Ba2AuP (space group R3m) was studied in GGA-PBEsol, where its modulus of rigidity (Hill average) equals 13.84 GPa, its E_Hill equals 35.86 GPa, its relative energy vs. the Fm-3m polymorph equals 69.74 meV/atom, its polycrystalline Poisson's ratio ν (Hill average) equals 0.296 and its speed of sound (longitudinal, polycrystalline) equals 2.827 km/s. Cs₃Au₂I (space group Immm) was studied in GGA-PBEsol, where its modulus of rigidity (Hill average) equals 4.42 GPa, its E_Hill equals 11.53 GPa, its polycrystalline Poisson's ratio ν (Hill average) equals 0.304, its speed of sound (longitudinal, polycrystalline) equals 1.740 km/s and its isotropic aggregate VS equals 0.923 km/s. Within PET-OMAD-S (machine-learned potential), HfNb₃N₄ (space group Pmmm) is found to have a modulus of rigidity (Hill average) of 146.5 GPa, an E_Hill of 373.5 GPa, a polycrystalline Poisson's ratio ν (Hill average) of 0.274, a speed of sound (longitudinal, polycrystalline) of 6.884 km/s, an isotropic aggregate VS of 3.839 km/s and a θD^el of 577.2 K. Zr₆AlGa₂C₃ (space group C2/m) was studied in PET-OMAD-S (machine-learned potential), where its modulus of rigidity (Hill average) equals 75.24 GPa, its E_Hill equals 186.1 GPa, its highest Γ-point phonon frequency of the simulation cell equals 600.3 cm⁻¹, its ΔE_mix vs. R-3m Zr₂GaC and R-3m Zr₂AlC equals 4.649 meV/atom, its polycrystalline Poisson's ratio ν (Hill average) equals 0.236 and its speed of sound (longitudinal, polycrystalline) equals 5.906 km/s. K2H2S (space group C2/c) was studied in MACE-MPA-0 (machine-learned potential), where its modulus of rigidity (Hill average) equals 5.53 GPa, its E_Hill equals 15.26 GPa, its polycrystalline Poisson's ratio ν (Hill average) equals 0.380, its speed of sound (longitudinal, polycrystalline) equals 4.254 km/s, its isotropic aggregate VS equals 1.869 km/s and its θD^el equals 219.1 K. V₃C₂N (space group Immm) was studied in MACE-MPA-0 (machine-learned potential), where its modulus of rigidity (Hill average) equals 166.6 GPa, its E_Hill equals 425.8 GPa, its polycrystalline Poisson's ratio ν (Hill average) equals 0.278, its speed of sound (longitudinal, polycrystalline) equals 9.567 km/s, its isotropic aggregate VS equals 5.306 km/s and its θD^el equals 848.3 K. RbLiWO4 (space group I-4) was studied in GGA-PBEsol, where its modulus of rigidity (Hill average) equals 10.72 GPa, its E_Hill equals 27.46 GPa, its second-order elastic constant C11 equals 49.02 GPa, its second-order elastic constant C12 equals 12.84 GPa and its second-order elastic constant C13 equals 13.25 GPa. Within GGA-PBEsol, GaB₂P₂Sb (space group P3m1) is found to have a modulus of rigidity (Hill average) of 79.26 GPa, an E_Hill of 191.2 GPa, a second-order elastic constant C11 of 213.6 GPa, a second-order elastic constant C12 of 55.56 GPa, a second-order elastic constant C13 of 44.33 GPa and a second-order elastic constant C33 of 261.2 GPa. Within PET-OMat-S (machine-learned potential), WNi6Sn (space group P4/mmm) is found to have a modulus of rigidity (Hill average) of 71.21 GPa, an E_Hill of 189.8 GPa, a second-order elastic constant C11 of 262.2 GPa, a second-order elastic constant C12 of 155.2 GPa, a second-order elastic constant C13 of 154.6 GPa and a second-order elastic constant C33 of 246.8 GPa. Within PET-OMat-S (machine-learned potential), CuBiZrS₄ (space group Imma) is found to have a modulus of rigidity (Hill average) of 30.08 GPa, an E_Hill of 78.06 GPa, a polycrystalline Poisson's ratio ν (Hill average) of 0.297, a speed of sound (longitudinal, polycrystalline) of 4.498 km/s, an isotropic aggregate VS of 2.415 km/s and a θD^el of 283.9 K. HgInBr (space group F-43m) was studied in GGA-PBEsol, where its modulus of rigidity (Hill average) equals 1.56 GPa, its E_Hill equals 4.56 GPa, its second-order elastic constant C11 equals 28.40 GPa, its second-order elastic constant C12 equals 17.56 GPa and its second-order elastic constant C44 equals 0.44 GPa. Within Stillinger-Weber (force field), CdHgZn₂Te₄ (space group Amm2) is found to have a modulus of rigidity (Hill average) of 18.25 GPa, an E_Hill of 48.53 GPa, a polycrystalline Poisson's ratio ν (Hill average) of 0.329, a speed of sound (longitudinal, polycrystalline) of 3.349 km/s, an isotropic aggregate VS of 1.690 km/s and a θD^el of 179.6 K. Within PET-OMat-S (machine-learned potential), Li₂MgCl₄ (space group Cmmm) is found to have a modulus of rigidity (Hill average) of 13.71 GPa, an E_Hill of 34.57 GPa, a highest Γ-point phonon frequency of the simulation cell of 365.6 cm⁻¹, a polycrystalline Poisson's ratio ν (Hill average) of 0.261, a speed of sound (longitudinal, polycrystalline) of 4.459 km/s and an isotropic aggregate VS of 2.535 km/s. Cu₃NbS₂Te₂ (space group Cmm2) was studied in PET-OMAD-S (machine-learned potential), where its modulus of rigidity (Hill average) equals 23.92 GPa, its E_Hill equals 59.79 GPa, its polycrystalline Poisson's ratio ν (Hill average) equals 0.250, its speed of sound (longitudinal, polycrystalline) equals 3.593 km/s, its isotropic aggregate VS equals 2.075 km/s and its θD^el equals 242.9 K. Within GGA-PBEsol, Pb₃Se₄ (space group Pbam) (remark: doubtful: it relaxed to a cell whose proportions differ from the given one's by over 8%) is found to have a modulus of rigidity (Hill average) of 16.20 GPa, an E_Hill of 42.65 GPa, a polycrystalline Poisson's ratio ν (Hill average) of 0.316, a speed of sound (longitudinal, polycrystalline) of 2.755 km/s, an isotropic aggregate VS of 1.428 km/s and a θD^el of 156.7 K. Within GGA-PBEsol, SiCO₄ (space group P1) is found to have a modulus of rigidity (Hill average) of 38.72 GPa, an E_Hill of 97.62 GPa, a highest Γ-point phonon frequency of the simulation cell of 1218 cm⁻¹, a ΔE_mix vs. P1 SiO₂ and P1 CO₂ of 28.06 meV/atom, a polycrystalline Poisson's ratio ν (Hill average) of 0.260 and a speed of sound (longitudinal, polycrystalline) of 7.018 km/s. Within GGA-PBEsol, WRu5Si4 (space group P4/mmm) is found to have a modulus of rigidity (Hill average) of 124.0 GPa, an E_Hill of 325.7 GPa, a second-order elastic constant C11 of 544.8 GPa, a second-order elastic constant C12 of 146.8 GPa, a second-order elastic constant C13 of 185.0 GPa and a second-order elastic constant C33 of 489.7 GPa. Within PET-OMat-S (machine-learned potential), CoSnO₂ (space group P6₃/mmc) is found to have a modulus of rigidity (Hill average) of 49.93 GPa, an E_Hill of 133.0 GPa, a second-order elastic constant C11 of 230.9 GPa, a second-order elastic constant C12 of 70.68 GPa, a second-order elastic constant C13 of 71.40 GPa and a second-order elastic constant C33 of 309.8 GPa. In₅P₃Sb₂ (space group Imm2) was studied in GGA-PBEsol, where its modulus of rigidity (Hill average) equals 26.53 GPa, its E_Hill equals 68.52 GPa, its polycrystalline Poisson's ratio ν (Hill average) equals 0.291, its empirically estimated Vickers hardness equals 4.006 GPa, its speed of sound (longitudinal, polycrystalline) equals 4.137 km/s and its isotropic aggregate VS equals 2.245 km/s. LaIr₂B₂N (space group I4/mmm) was studied in SevenNet-0 (machine-learned potential), where its modulus of rigidity (Hill average) equals 47.56 GPa, its E_Hill equals 134.0 GPa, its second-order elastic constant C11 equals 291.5 GPa, its second-order elastic constant C12 equals 255.3 GPa, its second-order elastic constant C13 equals 195.7 GPa and its second-order elastic constant C33 equals 332.2 GPa. MgZn₃O₂S₂ (space group C2) was studied in MACE-MPA-0 (machine-learned potential), where its modulus of rigidity (Hill average) equals 29.74 GPa, its E_Hill equals 79.42 GPa, its highest Γ-point phonon frequency of the simulation cell equals 445.7 cm⁻¹, its ΔE_mix vs. I-42d Zn₂OS and I-42d Mg₂OS equals -5.081 meV/atom, its polycrystalline Poisson's ratio ν (Hill average) equals 0.335 and its speed of sound (longitudinal, polycrystalline) equals 5.412 km/s. Within SevenNet-l3i5 (machine-learned potential), TaCoNi (space group Imma) is found to have a modulus of rigidity (Hill average) of 79.76 GPa, an E_Hill of 215.5 GPa, a highest Γ-point phonon frequency of the simulation cell of 386.2 cm⁻¹, a polycrystalline Poisson's ratio ν (Hill average) of 0.351, a speed of sound (longitudinal, polycrystalline) of 5.174 km/s and an isotropic aggregate VS of 2.479 km/s. Within GGA-PBEsol, Zn₃Ta₂O₈ (space group Cmce) is found to have a modulus of rigidity (Hill average) of 41.55 GPa, an E_Hill of 111.0 GPa, a highest Γ-point phonon frequency of the simulation cell of 854.8 cm⁻¹, a polycrystalline Poisson's ratio ν (Hill average) of 0.336, a speed of sound (longitudinal, polycrystalline) of 4.814 km/s and an isotropic aggregate VS of 2.392 km/s. Within GGA-PBEsol, InGa₃Sb₄ (space group P-4m2) is found to have a modulus of rigidity (Hill average) of 25.91 GPa, an E_Hill of 66.00 GPa, a second-order elastic constant C11 of 86.04 GPa, a second-order elastic constant C12 of 23.29 GPa, a second-order elastic constant C13 of 36.30 GPa and a second-order elastic constant C33 of 73.63 GPa.